Simulation summary

r2SCAN molecular dynamics run on β-phase Si3N4(0001), clean and reconstructed, one impact of a neutral 15 eV Ar atom, perpendicular incidence, aimed at a spot 0.1 Å from the uppermost Si, trajectory missing an Si 0.6 Å below the top by 0.10 Å and an N at the top by 1.66 Å, substrate temperature 0 K, depths below the highest host atom, negative above it (remark: one trajectory, not a mean) finished: kinetic energy (KE) of the bombarding particle after 1.3 fs = 15.02 eV, kinetic energy (KE) of the bombarding particle after 8.9 fs = 14.95 eV, kinetic energy (KE) of the bombarding particle after 16.6 fs = 14.23 eV, kinetic energy (KE) of the bombarding particle after 24.8 fs = 10.63 eV, kinetic energy (KE) of the bombarding particle after 30.9 fs = 3.75 eV, kinetic energy (KE) of the bombarding particle after 47.2 fs = 1.01 eV
r2SCAN molecular dynamics run on pristine (-111) facet of m-HfO2, one impact of a neutral 25 eV Br atom, 0° off-normal, 0 K slab, initial line of flight 0.80 Å from O (z = 1.2 Å) and 1.59 Å from Hf (z = 1.2 Å), depth z positive into the slab from the outermost host atom (remark: one trajectory, not a mean) finished: kinetic energy (KE) of the bombarding particle after 46.7 fs = 9.06 eV, kinetic energy (KE) of the bombarding particle after 58.6 fs = 5.97 eV, kinetic energy (KE) of the bombarding particle after 123.7 fs = 0.91 eV, kinetic energy (KE) of the bombarding particle after 192.7 fs = 2.76 eV, kinetic energy (KE) of the bombarding particle after 279.2 fs = 1.00 eV, kinetic energy (KE) of the bombarding particle after 362.5 fs = 0.72 eV